amorphous In-Zn oxide (In:Zn = 2:1), In atom (bonded to 5 O; 4.00 Å from the defect) at an O vacancy (charge 0; the missing O was bonded to 3 In and 1 Zn; nearest metals Zn at 1.8 Å, In at 1.8 Å, In at 2.5 Å, In at 2.7 Å and Zn at 3.8 Å); r2SCAN meta-GGA (remark: such values missed their lab check, which had only other elements; a learned potential made the glass); nuclear quadrupole interaction constant C_Q(¹¹⁵In): 378 MHz; EFG asymmetry parameter η: 0.48
amorphous In-Ga-Zn oxide (In:Ga:Zn = 3:1:2), In atom (with a share of the trapped electrons; neighbours O at 2.17, 2.26, 2.30 and 2.36 Å; nearest metal Zn at 2.75 Å; 2.96 Å from the defect) at interstitial H (charge -1; as a hydroxyl; nearest metals In at 2.5 Å, In at 2.6 Å, Zn at 2.6 Å, Zn at 2.7 Å and Zn at 2.7 Å); r2SCAN meta-GGA (remark: such values missed their lab check, which had only other elements; a learned potential made the glass; metals trap two of the electrons, and in HSE06 such forms are almost never as stable as charge +1; includes a lasting rearrangement of the glass); nuclear quadrupole interaction constant C_Q(¹¹⁵In): -238 MHz; EFG asymmetry parameter η: 0.84